Computed values

Formula & Case & Theory & Remark & Result \\
\hline
single Sb atom adsorbed on monolayer 1T-PtS$_2$ & - & r²SCAN+rVV10 & functionals disagree on its spin & shortest distance to an S atom at the transition state of the lowest-barrier hop 2.83 Å; height above the topmost atom of the clean surface at the saddle point of the lowest-barrier hop 2.13 Å; net Bader charge at the saddle point of the lowest-energy hopping path 0.43 e; unsigned Hirshfeld spin moment of the adatom in the transition state for the easiest hop 1.70 μ_B \\
α-quartz SiO$_2$(0001) with 9.7 geminal silanols per nm² and 9.7 per nm² of OH replaced by chlorine & recoil ejection of OSiCl3 from the surface, kick along the outward normal to the group OSiCl3 as a whole, which has 1 O-Si bond to the surface and whose O lies 2.95 Å below the highest atom, 1.44 nm² cell at 0 K & RPBE on r²SCAN geometries & not checked against measurements & frozen-fragment dissociation energy for loss of neutral OSiCl$_3$ 4.10 eV \\